[r²SCAN] Pd2In3 (P-3m1): ρ_calc = 9.27 g/cm^3, energy relative to competing phases = -38 meV atom⁻¹, E_coh per atom = 3.63 eV atom⁻¹, DOS(EF) = 0.27 per eV per atom
[r²SCAN] BaSr2Fe4Ru2Ge6 (I4/mmm, no. 139): ρ_calc = 6.49 g/cm^3, energy relative to competing phases = 90 meV atom⁻¹, E_coh per atom = 4.35 eV atom⁻¹, DOS(EF) = 0.51 per eV per atom
[r²SCAN] V2CuSn (C2/m, no. 12): ρ_calc = 7.81 g/cm^3, energy relative to competing phases = 75 meV atom⁻¹, E_coh per atom = 4.18 eV atom⁻¹, DOS(EF) = 0.57 per eV per atom
[r²SCAN] Cu2PtRuO5 (P1, no. 1): ρ_calc = 7.99 g/cm^3, energy relative to competing phases = 166 meV atom⁻¹, E_coh per atom = 4.48 eV atom⁻¹, DOS(EF) = 0.29 per eV per atom